compound & symmetry & method & remark & result \\
\hline
Ba$_5$BiO$_2$Sb & P4/mmm, No. 123 & HSE06 with spin–orbit coupling & - & 300 K intrinsic carrier concentration 1.4e+14 per cm³; 600 K intrinsic carrier concentration 7.8e+16 per cm³; 900 K intrinsic carrier concentration 9.8e+17 per cm³ \\
cubic RuSe$_2$ & - & r2SCAN with spin–orbit coupling & The undoped crystal's own electrons and holes change the coefficient by 10 μV/K or more up to 10¹⁹ per cm³ at 600 K and up to 10²⁰ at 900 K, and the second set's often at heavier doping and lower temperature too. Those values, of which some even have their sign reversed, hang on the gap, and on giving electrons and holes the same relaxation time. r2SCAN usually makes a gap too narrow. HSE06 gives these bands a gap of 1.24 eV & 300 K intrinsic carrier concentration 3.3e+15 per cm³; 600 K intrinsic carrier concentration 1.4e+18 per cm³; 900 K intrinsic carrier concentration 1.3e+19 per cm³ \\
MoSe$_4$W & P$\bar{6}$m2, No. 187 & r2SCAN with spin–orbit coupling & The undoped crystal's own electrons and holes change the coefficient by 10 μV/K or more up to 10¹⁸ per cm³ at 900 K, and the second set's often at heavier doping and lower temperature too. Those values hang on the gap, and on giving electrons and holes the same relaxation time. r2SCAN usually makes a gap too narrow. HSE06 gives these bands a gap of 1.27 eV & 600 K intrinsic carrier concentration 1.1e+16 per cm³; 900 K intrinsic carrier concentration 5.6e+17 per cm³ \\
Ag$_2$SiTe$_3$ & Cmc2$_1$, No. 36 & r2SCAN with spin–orbit coupling & The undoped crystal's own electrons and holes change the coefficient by 10 μV/K or more up to 10¹⁹ per cm³ at 900 K, and the second set's often at heavier doping and lower temperature too. Those values hang on the gap, and on giving electrons and holes the same relaxation time. r2SCAN usually makes a gap too narrow. HSE06 gives these bands a gap of 1.12 eV & 600 K intrinsic carrier concentration 3.4e+16 per cm³; 900 K intrinsic carrier concentration 1.2e+18 per cm³ \\
CdGeSr & Pnma, No. 62 & r2SCAN with spin–orbit coupling & The undoped crystal's own electrons and holes change the coefficient by 10 μV/K or more up to 10²⁰ per cm³ at 300 K, up to 10²⁰ at 600 K and up to 10²¹ at 900 K, and the second set's often at heavier doping and lower temperature too. Those values, of which some even have their sign reversed, hang on the overlap, and on giving electrons and holes the same relaxation time. r2SCAN can close a real gap. HSE06 gives these bands no gap & 300 K intrinsic carrier concentration 1.2e+20 per cm³; 600 K intrinsic carrier concentration 1.7e+20 per cm³; 900 K intrinsic carrier concentration 2.4e+20 per cm³ \\
half-Heusler CoSnTa & - & HSE06 with spin–orbit coupling & - & 900 K intrinsic carrier concentration 6.1e+16 per cm³ \\
Ga$_2$Th & I4$_1$/amd, No. 141 & r2SCAN with spin–orbit coupling & The undoped crystal's own electrons and holes change the coefficient by 10 μV/K or more up to 10²⁰ per cm³ at 300 K, up to 10²⁰ at 600 K and up to 10²¹ at 900 K, and the second set's often at heavier doping and lower temperature too. Those values hang on the overlap, and on giving electrons and holes the same relaxation time. r2SCAN can close a real gap. HSE06 gives these bands no gap & 300 K intrinsic carrier concentration 7.5e+19 per cm³; 600 K intrinsic carrier concentration 1.9e+20 per cm³; 900 K intrinsic carrier concentration 3.5e+20 per cm³ \\
HgSSn & Cmcm, No. 63 & r2SCAN with spin–orbit coupling & The undoped crystal's own electrons and holes change the coefficient by 10 μV/K or more up to 10²⁰ per cm³ at 300 K, up to 10²⁰ at 600 K and up to 10²⁰ at 900 K, and the second set's often at heavier doping and lower temperature too. Those values, of which some even have their sign reversed, hang on the overlap, and on giving electrons and holes the same relaxation time. r2SCAN can close a real gap. HSE06 gives these bands no gap & 300 K intrinsic carrier concentration 1.3e+20 per cm³; 600 K intrinsic carrier concentration 1.6e+20 per cm³; 900 K intrinsic carrier concentration 2e+20 per cm³ \\
La$_3$MoN$_5$ & I4/mcm, No. 140 & HSE06 with spin–orbit coupling & - & 900 K intrinsic carrier concentration 3.8e+16 per cm³ \\
BiGaS$_3$ & Ama2, No. 40 & r2SCAN with spin–orbit coupling & - & 900 K intrinsic carrier concentration 9.8e+15 per cm³ \\
AgIn$_2$SbTe$_2$ & Cmc2$_1$, No. 36 & HSE06 with spin–orbit coupling & - & 300 K intrinsic carrier concentration 3e+15 per cm³; 600 K intrinsic carrier concentration 2.9e+17 per cm³; 900 K intrinsic carrier concentration 2e+18 per cm³ \\
CuNdO$_8$W$_2$ & P$\bar{1}$, No. 2 & r2SCAN with spin–orbit coupling & The undoped crystal's own electrons and holes change the coefficient by 10 μV/K or more up to 10¹⁸ per cm³ at 900 K, and the second set's often at heavier doping and lower temperature too. Those values hang on the gap, and on giving electrons and holes the same relaxation time. r2SCAN usually makes a gap too narrow. In the DFT code and without spin-orbit coupling, HSE06 gives these bands a gap of 2.52 eV & 900 K intrinsic carrier concentration 1.1e+17 per cm³ \\
Cu2Te2Se5 & C2/m & r2SCAN with spin–orbit coupling & The undoped crystal's own electrons and holes change the coefficient by 10 μV/K or more up to 10²¹ per cm³ at 300 K, up to 10²¹ at 600 K and up to 10²¹ at 900 K, and the second set's often at heavier doping and lower temperature too. Those values hang on the overlap, and on giving electrons and holes the same relaxation time. r2SCAN can close a real gap & 300 K intrinsic carrier concentration 1.8e+20 per cm³; 600 K intrinsic carrier concentration 3.2e+20 per cm³; 900 K intrinsic carrier concentration 5e+20 per cm³ \\
CaMgSi & Pnma & HSE06 with spin–orbit coupling & - & 300 K intrinsic carrier concentration 4.9e+16 per cm³; 600 K intrinsic carrier concentration 2.7e+18 per cm³; 900 K intrinsic carrier concentration 1.5e+19 per cm³ \\
CGaY$_3$ & Pm$\bar{3}$m, No. 221 & HSE06 with spin–orbit coupling & - & 300 K intrinsic carrier concentration 6.6e+19 per cm³; 600 K intrinsic carrier concentration 1e+20 per cm³; 900 K intrinsic carrier concentration 1.7e+20 per cm³ \\
Cd2Ge2As3P & C2 & r2SCAN with spin–orbit coupling & The undoped crystal's own electrons and holes change the coefficient by 10 μV/K or more up to 10¹⁸ per cm³ at 600 K and up to 10¹⁹ at 900 K, and the second set's often at heavier doping and lower temperature too. Those values hang on the gap, and on giving electrons and holes the same relaxation time. r2SCAN usually makes a gap too narrow. HSE06 gives these bands a gap of 0.83 eV & 300 K intrinsic carrier concentration 2.7e+14 per cm³; 600 K intrinsic carrier concentration 6.6e+16 per cm³; 900 K intrinsic carrier concentration 6.3e+17 per cm³ \\